First-principles data

ωB97M-V//ωB97X-D3(BJ) run on gas-phase dissociative electron attachment e⁻ + SnMe(OH)2 → SnMe(OH) + OH⁻ (remark: not checked against measurements) finished: thermodynamic threshold energy at 0 K = 0.70 eV
PBE0-D3(BJ)//ωB97X-D3(BJ) run on the gas-phase dissociative ionization e⁻ + WOCl2 → WCl2 + O⁺ + 2 e⁻ (remark: not checked against measurements; a ground state's spin is unsure) finished: thermodynamic threshold energy at 0 K = 21.32 eV
B2GP-PLYP-D3(BJ)//ωB97X-D3(BJ) run on reaction ZrFCl2(g) + e⁻ → ZrFCl(g) + Cl⁻(g) (remark: not checked against measurements) finished: thermodynamic threshold energy at 0 K = 1.86 eV
B2GP-PLYP-D3(BJ)//ωB97X-D3(BJ) run on gas-phase dissociative ionization e⁻ + Zr(CH2Ph)Cl3 → ZrCl3 + CH2Ph⁺ + 2 e⁻ (remark: not checked against measurements) finished: thermodynamic threshold energy at 0 K = 10.00 eV
PBE0-D3(BJ)//ωB97X-D3(BJ) run on gas-phase dissociative electron attachment e⁻ + Ni(CNMe) → Ni + CNMe⁻ (as loosely held pieces), CNMe: methyl isocyanide (remark: not checked against measurements; the double hybrid and the other functionals disagree) finished: thermodynamic threshold energy at 0 K = 1.64 eV
ωB97M-V//ωB97X-D3(BJ) run on O⁻ + Sn(OH)⁺ ion-pair channel of gas-phase SnO(OH) under electron impact (remark: not checked against measurements) finished: thermodynamic threshold energy at 0 K = 8.75 eV
r2SCAN-D4//ωB97X-D3(BJ) run on electron ionization of gaseous IrH with loss of a neutral hydrogen atom to leave Ir⁺ + 2e⁻ (remark: not checked against measurements; includes a large, rough spin-orbit shift; a ground state's spin is unsure) finished: thermodynamic threshold energy at 0 K = 11.97 eV
PBE0-D3(BJ)//ωB97X-D3(BJ) run on reaction RhH(CO)3(g) + e⁻ → Rh(CO)3(g) + H⁻(g) (remark: not checked against measurements) finished: thermodynamic threshold energy at 0 K = 2.33 eV
PBE0-D3(BJ)//ωB97X-D3(BJ) run on gas-phase ion-pair formation e⁻ + AlMe2(AsH3) → AlMe2⁻ + AsH3⁺ + e⁻ (remark: not checked against measurements) finished: thermodynamic threshold energy at 0 K = 9.30 eV
PBE0-D3(BJ)//ωB97X-D3(BJ) run on gas-phase electron-impact dissociative ionization SnCl2I2 + e⁻ → Cl⁺ + SnClI2 + 2e⁻ (remark: not checked against measurements) finished: thermodynamic threshold energy at 0 K = 16.34 eV
r2SCAN-D4//ωB97X-D3(BJ) run on gas-phase dissociative ionization e⁻ + Ru(cod)(CO)3 → Ru(CO)3⁺ + cod + 2 e⁻, cod: 1,5-cyclooctadiene (remark: not checked against measurements) finished: thermodynamic threshold energy at 0 K = 10.21 eV
r2SCAN-D4//ωB97X-D3(BJ) run on the gas-phase ion-pair formation e⁻ + In(CH2tBu)Cl2 → In(CH2tBu)Cl⁺ + Cl⁻ + e⁻ (remark: not checked against measurements) finished: thermodynamic threshold energy at 0 K = 6.91 eV
PBE0-D3(BJ)//ωB97X-D3(BJ) run on gas-phase dissociative ionization e⁻ + Ta(NtBu)(OH)3 → Ta(OH)3⁺ + NtBu + 2 e⁻ (remark: not checked against measurements) finished: thermodynamic threshold energy at 0 K = 12.05 eV
r2SCAN-D4//ωB97X-D3(BJ) run on H⁻ + InF2⁺ ion-pair channel of gas-phase InHF2 under electron impact (remark: not checked against measurements) finished: thermodynamic threshold energy at 0 K = 11.20 eV
r2SCAN-D4//ωB97X-D3(BJ) run on the gas-phase dissociative ionization e⁻ + RuHF → RuH + F⁺ + 2 e⁻ (remark: not checked against measurements; a ground state's spin is unsure) finished: thermodynamic threshold energy at 0 K = 22.06 eV
CCSD(T)//ωB97X-D3(BJ) run on gas-phase electron-impact dissociative ionization e + F3NO → NF3⁺ + O + 2e (remark: not checked against measurements) finished: thermodynamic threshold energy at 0 K = 15.40 eV
PBE0-D3(BJ)//ωB97X-D3(BJ) run on gas-phase dissociative ionization e⁻ + SnMe2 → SnMe⁺ + CH3 + 2 e⁻ (remark: not checked against measurements) finished: thermodynamic threshold energy at 0 K = 9.08 eV
ωB97M-V//ωB97X-D3(BJ) run on the gas-phase dissociative electron attachment e⁻ + AsH(OH) → As(OH)⁻ + H (remark: not checked against measurements) finished: thermodynamic threshold energy at 0 K = 2.01 eV
PBE0-D3(BJ)//ωB97X-D3(BJ) run on gas-phase dissociative ionization e⁻ + SnMe(vinyl) → Sn(vinyl) + CH3⁺ + 2 e⁻ (remark: not checked against measurements) finished: thermodynamic threshold energy at 0 K = 12.31 eV
ωB97M-V//ωB97X-D3(BJ) run on gas-phase dissociative ionization e⁻ + SiF2(OiPr) → SiF2⁺ + OiPr + 2 e⁻ (remark: not checked against measurements) finished: thermodynamic threshold energy at 0 K = 13.50 eV
CCSD(T)//ωB97X-D3(BJ) run on the gas-phase dissociative electron attachment e⁻ + TaI3 → TaI2 + I⁻ (remark: not checked against measurements; a ground state's spin is unsure) finished: thermodynamic threshold energy at 0 K = 0.34 eV
B2GP-PLYP-D3(BJ)//ωB97X-D3(BJ) run on gas-phase ion-pair formation e⁻ + HfF4(NCMe) → HfF4⁻ + MeCN⁺ + e⁻, NCMe: acetonitrile (remark: not checked against measurements) finished: thermodynamic threshold energy at 0 K = 12.53 eV
PBE0-D3(BJ)//ωB97X-D3(BJ) run on the gas-phase dissociative ionization e⁻ + n-C4H10 → CH3CHCH2CH3⁺ + H + 2 e⁻, parent molecule: butane finished: thermodynamic threshold energy at 0 K = 11.17 eV
B2GP-PLYP-D3(BJ)//ωB97X-D3(BJ) run on gas-phase dissociative ionization e⁻ + MoCl4(NMe2) → MoCl4⁺ + NMe2 + 2 e⁻ (remark: not checked against measurements; spin-contaminated) finished: thermodynamic threshold energy at 0 K = 10.49 eV
ωB97M-V//ωB97X-D3(BJ) run on gas-phase ion-pair formation e⁻ + nPr → C2H5⁺ + CH2⁻ + e⁻, parent molecule: propyl radical (remark: not checked against measurements) finished: thermodynamic threshold energy at 0 K = 11.54 eV
B2GP-PLYP-D3(BJ)//ωB97X-D3(BJ) run on gas-phase electron-impact dissociative ionization GeF(NH2)3 + e⁻ → F⁺ + Ge(NH2)3 + 2e⁻ (remark: not checked against measurements) finished: thermodynamic threshold energy at 0 K = 22.98 eV
PBE0-D3(BJ)//ωB97X-D3(BJ) run on gas-phase dissociative ionization e⁻ + MoO(NMe2) → Mo(NMe2)⁺ + O + 2 e⁻ (remark: not checked against measurements) finished: thermodynamic threshold energy at 0 K = 12.54 eV
r2SCAN-D4//ωB97X-D3(BJ) run on gas-phase dissociative ionization e⁻ + Zn(NHtBu) → Zn⁺ + NHtBu + 2 e⁻ (remark: not checked against measurements) finished: thermodynamic threshold energy at 0 K = 10.29 eV
CCSD(T)//ωB97X-D3(BJ) run on the gas-phase dissociative electron attachment e⁻ + ScHEt2 → ScEt2⁻ + H (remark: not checked against measurements; spin-contaminated) finished: thermodynamic threshold energy at 0 K = 2.39 eV
CCSD(T)//ωB97X-D3(BJ) run on gas-phase electron-impact dissociative ionization SnF3Br + e⁻ → Br⁺ + SnF3 + 2e⁻ (remark: not checked against measurements) finished: thermodynamic threshold energy at 0 K = 14.78 eV
PBE0-D3(BJ)//ωB97X-D3(BJ) run on Br⁻ + PHBr⁺ ion-pair channel of gas-phase PHBr2 under electron impact (remark: not checked against measurements) finished: thermodynamic threshold energy at 0 K = 8.46 eV
B2GP-PLYP-D3(BJ)//ωB97X-D3(BJ) run on the gas-phase dissociative ionization e⁻ + BMe3(NCMe) → BMe3⁺ + MeCN + 2 e⁻, NCMe: acetonitrile (remark: not checked against measurements) finished: thermodynamic threshold energy at 0 K = 9.93 eV